DFT results

We ran r2SCAN (on a learned potential's structures, which DFT didn't relax again where its forces were small, with any size correction from that potential's own relaxations) on tetragonal Gd<sub>2</sub>VO<sub>8</sub>As (I-4m2, no. 119) and found that its hydrogen interstitial migration energy along the most favorable pathway is 0.385 eV. We ran DFT-r2SCAN on the (20-3) face of monoclinic Co<sub>2</sub>Tb<sub>3</sub>Ge<sub>4</sub> (C2/m, no. 12) and found that its specific surface energy is 1.18 J/m^2.